First-principles data

Q: What does AM05 give for ordered BaGe1.5Si0.5 (space group P-6m2, No. 187)?
A: The mean density of states in a window of roughly ±0.2 eV centred on EF is 0.529 states/eV per atom.

Q: What does vdW-DF3-opt2 give for Al2Cu3Ni (space group Cmmm, No. 65)?
A: The volume per atom is 12.2 Å³ per atom.

Q: What does r2SCAN+D3(BJ) give for ordered BiSeI0.5Br0.5 (space group Pm, No. 6) (uniaxial ε_[001] = +2.4%, ε⊥ = 0) (remark: without LO-TO splitting)?
A: The highest optical phonon frequency at Γ is 177 cm⁻¹.

Q: What does PBEsol give for Cu8SeO3 (space group F-43m, No. 216)?
A: The volume per atom is 14.9 Å³ per atom.